Task: estimate the r²SCAN result for monoclinic ordered CaHf₀.₅Zr₀.₅S₃ [P2₁/c, No. 14].
Answer: compression modulus 76 GPa

Q: What does HSEsol give for orthorhombic MgTe₃ [Cmcm, No. 63]?
A: The mean atomic volume is 31.6 Å^3/atom.

Q: What does r²SCAN give for orthorhombic CoScSi [Pnma, No. 62]?
A: The ΔH_f is -0.78 eV/atom.

Q: What does GW (G₀W₀@r2SCAN) give for HfB2O5 [P1] (start: r²SCAN)?
A: The computed energy gap is 7.38 eV.

Q: What does Boltzmann equation in PET-MAD, on a structure that the potential relaxed and DFT didn't give for hexagonal Mo₃W₄Zn₄N₁₄ [P6̄m2, No. 187] (temperature: 300)?
A: The average lattice thermal conductivity at 300 K from the Boltzmann transport equation with a machine-learned potential is 27.56 W/(m·K), the direction-averaged LTC in the isotopically pure limit at 300 K (MLP-based phonon BTE) is 34.04 W/(m·K), the mean frequency-normalised phonon linewidth at 300 K from MLIP-based Boltzmann transport is 0.63 %, the fractional contribution of the wave-like channel to κ_ph at T = 300 K from the BTE using a machine-learning potential (MLP) is 1.09 %, the Γ_4ph/Γ_total of heat-carrying modes (300 K, BTE, ML potential) is 11.6 % and the mean free path above which phonons carry half of the heat at 300 K (Boltzmann transport, machine-learned potential) is 35.3 nm.

Q: What does PBE0 give for MgCl2 [Fd-3m]?
A: The static ε_r is 5.2.

Task: estimate the r²SCAN result for trigonal Ag₄Li₅GeSb₂(101̄1) surface [P3m1, No. 156].
Answer: specific surface energy 0.57 J m-2

Q: What does Boltzmann equation in PET-MAD, on a structure that the potential relaxed and DFT didn't give for cubic ordered ZnSe₀.₂₅S₀.₇₅ [P4̄3m, No. 215] (temperature: 300)?
A: The fractional contribution of the wave-like channel to κ_ph at T = 300 K from the BTE using a machine-learning potential (MLP) is 1.00 %, the Γ_4ph/Γ_total of heat-carrying modes (300 K, BTE, ML potential) is 13.0 %, the mean free path above which phonons carry half of the heat at 300 K (Boltzmann transport, machine-learned potential) is 279.8 nm, the phonon thermal conductivity along a at 300 K from the BTE with MLIP force constants is 20.98 W/(m·K), the κ_ph,b (300 K, MLIP + BTE) is 20.98 W/(m·K) and the lattice thermal conductivity along [001] at 300 K obtained by solving the BTE with MLIP force constants is 20.98 W/(m·K).

Q: What does r2SCAN+rVV10 give for rhombohedral SnAu₄ [R3̄m, No. 166]?
A: The shear modulus is 15 GPa and the E-modulus is 43 GPa.

Task: estimate the PBEsol result for cubic Re₂MoTi [Fm3̄m, No. 225].
Answer: ΔH_f -0.28 eV/atom

Task: estimate the r2SCAN+rVV10 result for rhombohedral ordered Mg₀.₁₂₅Cd₀.₈₇₅Te₂ [R3̄, No. 148] (temperature: 300).
Answer: κ_L along the highest-κ direction at 300 K (r2SCAN, BTE) 0.74 W/(m·K), isotropic average of the lattice thermal conductivity tensor at 300 K without isotopic disorder (phonon Boltzmann equation, r2SCAN meta-GGA) 0.71 W/(m·K), r2SCAN BTE 4ph share of heat-carrying phonon scattering at T = 300 K 11.6 %, Λ_50 at 300 K (phonon BTE, r2SCAN) 21.1 nm, κ_lat along the a axis at 300 K from the phonon Boltzmann equation in r2SCAN 0.69 W/(m·K) and lattice thermal conductivity along the b axis at 300 K (BTE, r2SCAN) 0.69 W/(m·K)

Task: estimate the r²SCAN result for MnHg2In4Sn2 [C2/m].
Answer: density 8.22 g/cm3, E_hull (compound itself excluded from the hull) 69 meV atom⁻¹, cohesive energy per atom 2.21 eV/atom and N(E_F) 0.40 per eV per atom